* the reaction NH* + O* → OH* + N* on Si-terminated C49-TiSi2(021) (axes a < c < b): optB88-vdW//rev-vdW-DF2 (remark: the same calculation in rev-vdW-DF2 missed its lab check; the barrier may be too low, as DFT didn't follow the whole path) activation barrier with respect to the separately adsorbed reactants 1.20 eV
* the reaction Al(C2H5)2* + Ta(CH3)3Cl2* → Al(C2H5)2Cl* + Ta(CH3)3Cl* on Al-terminated Al3Ta(110): rev-vdW-DF2 (remark: this method missed its lab check; an adsorbed state has a lower form, perhaps behind a barrier; a lower minimum lies just before the saddle; the top lies below the separated reactants or products) activation barrier with respect to the separately adsorbed reactants -0.78 eV
* the reaction C2H5* + O* → CH3CH* + OH* on W(110): optB88-vdW//rev-vdW-DF2 (remark: the same calculation in rev-vdW-DF2 missed its lab check) activation barrier with respect to the separately adsorbed reactants 1.41 eV
* Al(N(CH<sub>3</sub>)<sub>2</sub>)2(ad) + IrCl(CO)<sub>3</sub>(ad) → Al(N(CH<sub>3</sub>)<sub>2</sub>)2Cl(ad) + Ir(CO)<sub>3</sub>(ad) on IrAl(110) (Al/Ir-terminated): rev-vdW-DF2 (remark: this method missed its lab check; a lower path, on which other bonds change too, may exist; only an estimate, as no saddle converged) activation barrier with respect to the separately adsorbed reactants 0.50 eV
* the reaction Rh(hfac)(CO)2* + O* → Rh(CO)2* + CF3C(O)2CHC(CF3)O* on Rh(211), hfac: hexafluoroacetylacetonate: RPBE//rev-vdW-DF2 (remark: the path may rise further; the barrier may be too low, as DFT didn't follow the whole path; a much lower path may exist; only an estimate, as no saddle converged) activation barrier with respect to the separately adsorbed reactants 1.41 eV
* surface reaction Ru(CH<sub>2</sub>CHCH<sub>2</sub>)* + O* = Ru* + CH<sub>2</sub>CHCH<sub>2</sub>O* on the (0001) facet of Ru: r2SCAN+rVV10//rev-vdW-DF2 (remark: the same calculation in rev-vdW-DF2 missed its lab check; the saddle is only one stage's, and another may be higher; DFT didn't follow the whole path) activation barrier with respect to the separately adsorbed reactants 2.22 eV
* reaction AlF* + H* → Al* + HF* on Al-terminated γ-TiAl(110): RPBE//rev-vdW-DF2 (remark: the saddle has no imaginary mode on a rigid slab) activation barrier with respect to the separately adsorbed reactants 2.60 eV
* reaction CHCHCHCHC(CH)O* + O* → CHCHCHCHC(C)O* + OH* on the Ir(211) surface: rev-vdW-DF2 (remark: this method missed its lab check) activation barrier with respect to the separately adsorbed reactants 1.58 eV
* reaction Mo((CH3)3CN)2Cl2* + Al(CH3)3* → Mo((CH3)3CN)2Cl* + Al(CH3)3Cl* on Mo(110): rev-vdW-DF2 (remark: this method missed its lab check; only an estimate, as no saddle converged; the top lies below the separated reactants or products) activation barrier with respect to the separately adsorbed reactants 0.85 eV
* conversion of adsorbed CH3N(C)CH2CNCH and adsorbed oxygen into adsorbed CH3N(C)CH2CNC and adsorbed OH on Ni(111): rev-vdW-DF2 (remark: this method missed its lab check) activation barrier with respect to the separately adsorbed reactants 1.28 eV
* NH* + O* → OH* + N* on the silicon-terminated (112) surface of tetragonal WSi<sub>2</sub>: rev-vdW-DF2 (remark: this method missed its lab check; the surface itself rearranges) activation barrier with respect to the separately adsorbed reactants 0.71 eV
* reaction HBr* + O* → OH* + Br* on Si-terminated hexagonal MoSi2(10-11): r2SCAN+rVV10//rev-vdW-DF2 (remark: the same calculation in rev-vdW-DF2 missed its lab check) activation barrier with respect to the separately adsorbed reactants 0.19 eV
* *Al(N(CH<sub>3</sub>)<sub>2</sub>)2 + *CuCl → *Al(N(CH<sub>3</sub>)<sub>2</sub>)2Cl + *Cu over θ-CuAl<sub>2</sub>(001) (Al-terminated): optB88-vdW//rev-vdW-DF2 (remark: the same calculation in rev-vdW-DF2 missed its lab check; the barrier may be too low, as DFT didn't follow the whole path) activation barrier with respect to the separately adsorbed reactants 0.62 eV
* the reaction Ru(Cp)* + H* → Ru* + CpH* on Ru/Si-terminated CsCl-type RuSi(110): optB88-vdW//rev-vdW-DF2 (remark: the same calculation in rev-vdW-DF2 missed its lab check; the saddle is only one stage's, and another may be higher; DFT didn't follow the whole path) activation barrier with respect to the separately adsorbed reactants 2.76 eV
* reaction Sc(Cp)* + H* → Sc* + CpH* on Al/Sc-terminated Al3Sc(111): RPBE//rev-vdW-DF2 (remark: the saddle is only one stage's, and another may be higher; DFT didn't follow the whole path) activation barrier with respect to the separately adsorbed reactants 3.09 eV
* the reaction NH3* + Cl* → NH2* + HCl* on Si-terminated CoSi2(111): RPBE//rev-vdW-DF2 (remark: a lower minimum lies just before the saddle) activation barrier with respect to the separately adsorbed reactants 0.95 eV